DFT results

Crystal & Symmetry & Functional & Result \\
\hline
BaGe2 & #164 & WC & E_form -0.66 eV/atom \\
Al2Mo5 & #166 & EAM (force field) & atomic volume 16.4 A^3/atom \\